compound; system; theory; remark; O 1s XPS binding energy shift (initial-state approximation) referenced to the mean of all O sites in the defect-free film [eV]; initial-state O 1s core-level binding energy shift relative to the same atom in the defect-free structure [eV]
amorphous InGaZnO4; "O atom (bonded to 1 Ga and 2 Zn; 3.07 Å from the defect) at an O vacancy (charge 0; the missing O was bonded to 3 In and 1 Zn; nearest metals In at 1.7 Å, Zn at 1.7 Å, In at 2.3 Å, In at 2.6 Å and Ga at 3.6 Å)"; r2SCAN; "not checked against measurements; a learned potential made the glass; with the core hole its sign may differ"; 0.36; -0.02